First-principles data

DFT (r2SCAN) predicts that CoV₅ (space group Cmmm) has a V–Co nearest-neighbor distance of 2.49 angstrom and a shortest V–V bond length of 2.52 angstrom.
r2SCAN+U predicts that YCu2F6 (space group C2/m) has a Cu–F nearest-neighbor distance of 1.98 angstrom and an Y–F nearest-neighbor distance of 2.20 angstrom.
r2SCAN+U predicts that VMnF₄ (space group P2₁/c) has a V–F nearest-neighbor distance of 2.09 angstrom and a Mn–F nearest-neighbor distance of 2.10 angstrom.
DFT (r2SCAN) gives La6ZnIn (space group I4/mmm) a La–In nearest-neighbor distance of 3.33 angstrom, a La–Zn nearest-neighbor distance of 3.33 angstrom and a shortest La–La bond length of 3.67 angstrom.
DFT (r2SCAN) predicts that Mo₂Ti (space group Fmmm) has a shortest Mo–Mo bond length of 2.66 angstrom and a Ti–Mo nearest-neighbor distance of 2.72 angstrom.
DFT (r2SCAN) gives InHf₄C₂P (space group P-6m2) a Hf–C nearest-neighbor distance of 2.28 angstrom, a Hf–P nearest-neighbor distance of 2.63 angstrom and a Hf–In nearest-neighbor distance of 3.12 angstrom.
DFT (r2SCAN) predicts that Sc3Ru2PtGa3 (space group P-62m) has a Ru–Ga nearest-neighbor distance of 2.60 angstrom, a Pt–Ga nearest-neighbor distance of 2.61 angstrom and a Sc–Ru nearest-neighbor distance of 2.78 angstrom.
DFT (r2SCAN) gives Ba8RhPt2Sn (space group Cmmm) a Ba–Rh nearest-neighbor distance of 3.01 angstrom, a Ba–Pt nearest-neighbor distance of 3.16 angstrom and a Ba–Sn nearest-neighbor distance of 3.43 angstrom.
DFT (r2SCAN) gives BiNF₃ (space group C2/c) a shortest N–N bond length of 1.09 angstrom and a Bi–F nearest-neighbor distance of 2.08 angstrom.
DFT (r2SCAN) predicts that Rb4CuGe2O7 (space group P-1) has a Ge–O nearest-neighbor distance of 1.71 angstrom, a Cu–O nearest-neighbor distance of 1.97 angstrom and a Rb–O nearest-neighbor distance of 2.79 angstrom.
DFT (r2SCAN) gives Ca3La2Ag9 (space group C222) a shortest Ag–Ag bond length of 2.80 angstrom, a Ca–Ag nearest-neighbor distance of 2.96 angstrom, a shortest Ca–Ca bond length of 2.96 angstrom and a La–Ag nearest-neighbor distance of 3.17 angstrom.
r2SCAN+rVV10 predicts that PbCu₂(AsO₄)(OH)₃·2H₂O (space group P2₁/c) has a H–O nearest-neighbor distance of 0.97 angstrom, an As–O nearest-neighbor distance of 1.68 angstrom, a Cu–O nearest-neighbor distance of 1.90 angstrom and a Pb–O nearest-neighbor distance of 2.35 angstrom.
DFT (r2SCAN) gives ZnSr₂ (space group I4/mmm) a Sr–Zn nearest-neighbor distance of 3.36 angstrom.
DFT (r2SCAN) predicts that Ir₆WV₃ (space group P2₁/m) has a V–Ir nearest-neighbor distance of 2.63 angstrom, a shortest Ir–Ir bond length of 2.66 angstrom and a V–W nearest-neighbor distance of 2.69 angstrom.
DFT (r2SCAN) predicts that GaNiNb₆ (space group Pm-3) has a shortest Nb–Nb bond length of 2.51 angstrom, a Nb–Ni nearest-neighbor distance of 2.85 angstrom and a Nb–Ga nearest-neighbor distance of 2.87 angstrom.
DFT (r2SCAN) predicts that Pt₁₄PdMg (space group P4/mmm) has a shortest Pt–Pt bond length of 2.76 angstrom, a Mg–Pt nearest-neighbor distance of 2.77 angstrom and a Pd–Pt nearest-neighbor distance of 2.77 angstrom.
DFT (r2SCAN) gives Al₄Cu₂HfSc (space group Amm2) a Cu–Al nearest-neighbor distance of 2.47 angstrom, a Sc–Cu nearest-neighbor distance of 2.75 angstrom and a Hf–Cu nearest-neighbor distance of 2.76 angstrom.
DFT (r2SCAN) predicts that Ga₈Rh₃La₃ (space group C2/m) has a Rh–Ga nearest-neighbor distance of 2.53 angstrom and a La–Ga nearest-neighbor distance of 3.03 angstrom.
DFT (r2SCAN) gives La2Ag3 (space group Fdd2) a shortest Ag–Ag bond length of 2.82 angstrom and a La–Ag nearest-neighbor distance of 3.13 angstrom.
DFT (r2SCAN) gives Co₇Nd₂B₃ (space group P6/mmm) a Co–B nearest-neighbor distance of 2.07 angstrom, a shortest Co–Co bond length of 2.45 angstrom and a Nd–Co nearest-neighbor distance of 2.91 angstrom.
DFT (r2SCAN) predicts that TiScGe₄ (space group Amm2) has a shortest Ge–Ge bond length of 2.53 angstrom, a Ti–Ge nearest-neighbor distance of 2.71 angstrom and a Sc–Ge nearest-neighbor distance of 2.75 angstrom.
DFT (r2SCAN) predicts that Mg2Zn3 (space group Fdd2) has a shortest Zn–Zn bond length of 2.47 angstrom and a Mg–Zn nearest-neighbor distance of 2.78 angstrom.
DFT (r2SCAN) predicts that SnZnLi₂F₆ (space group R3) has a Li–F nearest-neighbor distance of 1.89 angstrom, a Zn–F nearest-neighbor distance of 2.05 angstrom and a Sn–F nearest-neighbor distance of 2.38 angstrom.
r2SCAN+rVV10 predicts that Cu(C₂SO₄F₃)₂·4H₂O (space group P-1) has a H–O nearest-neighbor distance of 0.97 angstrom, a C–O nearest-neighbor distance of 1.23 angstrom, a C–F nearest-neighbor distance of 1.34 angstrom, a S–O nearest-neighbor distance of 1.42 angstrom, a S–F nearest-neighbor distance of 1.57 angstrom and a Cu–O nearest-neighbor distance of 1.95 angstrom.
DFT (r2SCAN) predicts that Ni₇SbP₂ (space group I4/mmm) has a Ni–P nearest-neighbor distance of 2.22 angstrom and a Ni–Sb nearest-neighbor distance of 2.61 angstrom.
r2SCAN+rVV10 predicts that HfAg₂BaS₄ (space group I222) has a Hf–S nearest-neighbor distance of 2.40 angstrom, an Ag–S nearest-neighbor distance of 2.46 angstrom and a Ba–S nearest-neighbor distance of 3.28 angstrom.
DFT (r2SCAN) predicts that AgSr₄F₁₀ (space group R-3m) has an Ag–F nearest-neighbor distance of 2.13 angstrom and a Sr–F nearest-neighbor distance of 2.36 angstrom.
r2SCAN+rVV10 predicts that Pu₂TlNa₃Se₆ (space group C2/m) has a Pu–Se nearest-neighbor distance of 2.83 angstrom, a Na–Se nearest-neighbor distance of 2.85 angstrom and a Tl–Se nearest-neighbor distance of 3.16 angstrom.
DFT (r2SCAN) predicts that PdY₃Si₃ (space group C2/m) has a shortest Si–Si bond length of 2.45 angstrom, a Pd–Si nearest-neighbor distance of 2.50 angstrom and an Y–Si nearest-neighbor distance of 2.95 angstrom.
r2SCAN+rVV10 predicts that Re₂TlRbO₈ (space group P-3m1) has a Re–O nearest-neighbor distance of 1.73 angstrom, a Tl–O nearest-neighbor distance of 2.78 angstrom and a Rb–O nearest-neighbor distance of 2.89 angstrom.
DFT (r2SCAN) predicts that Al₄GaPd₃Y₂ (space group P-4m2) has a Pd–Al nearest-neighbor distance of 2.43 angstrom, a Ga–Al nearest-neighbor distance of 2.55 angstrom and an Y–Al nearest-neighbor distance of 3.19 angstrom.
DFT (r2SCAN) gives YRh2Bi (space group P4/mmm) a Rh–Bi nearest-neighbor distance of 2.94 angstrom and an Y–Rh nearest-neighbor distance of 2.94 angstrom.